Simulation summary

crystal, space group, theory, remark, result
magnesium tin chloride (MgSnCl6), R-3, LDA, doubtful: it includes the strain energy of another functional's geometry, formation energy -1.43 eV per atom
LaMnNSi, P4/nmm, rVV10+SOC, -, calculated band-gap energy 0.00 eV
barium aluminum titanium oxide (BaAl2TiO6), P4/mmm, SevenNet-0 (machine-learned potential), -, C11 262.1 GPa; C12 202.9 GPa; C13 114.2 GPa; C33 278.6 GPa; C44 -1110 GPa
intermetallic CaMg5ZnCu, C2/c, r2SCAN, -, electronic DOS in a window of about ±0.4 eV centered on the Fermi energy 0.438 states/eV per atom; total energy with respect to the Imm2-ordered phase 1.684 meV per atom